First-principles data

Within r²SCAN+rVV10//rev-vdW-DF2, the reaction CF3C(O)CC(CF3)O* → CC(CF3)O* + CF3CO* on Ir(100) (remark: the same calculation in rev-vdW-DF2 missed its lab check) is found to have an activation barrier from the adsorbed reactant of 1.10 eV.

Within RPBE//rev-vdW-DF2, CHCHCCCHCHCCH(a) → CHCCHCHCC(a) + C2H2(a) on the rhodium (100) surface is found to have an activation barrier from the adsorbed reactant of 1.03 eV.